DFT results

3C-SiC, As(C), 1E20 defects/cc, defect charge +1, free-carrier scattering off
functional: r²SCAN + T-matrix and Boltzmann transport
remark: this method missed its lab check on dopants that give free carriers; the defect's scattering is probably a little low
mean phonon-defect scattering rate from the force-constant change alone (2 THz): 0.035 ns⁻¹
mean phonon-defect scattering rate from the force-constant change alone (3 THz): 0.20 ns⁻¹
mean phonon-defect scattering rate from the force-constant change alone (4 THz): 0.82 ns⁻¹
mean phonon-defect scattering rate from the force-constant change alone (6 THz): 6.9 ns⁻¹
mean phonon-defect scattering rate from the force-constant change alone (8 THz): 69 ns⁻¹
mean phonon-defect scattering rate from the force-constant change alone (12 THz): 59 ns⁻¹